First-principles data

Crystal	System	Method	Remark	Reactive adsorption energy from the gas (negative if exothermic) [eV]
NO adsorbed on H-terminated Ge(100)-(2×1) with one H per dimer atom	coverage 0.78 per nm², reacted: its N on 2 Ge, inserted into a surface bond, and in the surface 1 Ge-Ge bond opened	HSE06-D3//r2SCAN+rVV10	not checked against measurements; other products may be lower	-0.52
trisilylamine adsorbed on bare monoclinic HfO2(001)	coverage 0.95 per nm², reacted: split into Si3NH8 (on Hf and O) and H (on Hf), 1 Si-H bond opened	HSE06-D3//r2SCAN+rVV10	not checked against measurements; the surface is metastable, as it has a lower form; other products may be lower	-3.15
SiH3(NiPr2) on the (111) face of fluorinated bixbyite In2O3 with 3.4 bridging F/nm²	coverage 0.56 per nm², reacted: its Si on 2 O, rearranged, and in the adsorbate 1 Si-H bond opened and 1 N-H bond formed, and in the surface 1 In-F and 1 In-O bonds opened	RPBE-D3//r2SCAN+rVV10	not checked against measurements; electrons probably enter the slab's conduction band, so it's sensitive to the cell and method; other products may be lower	-2.33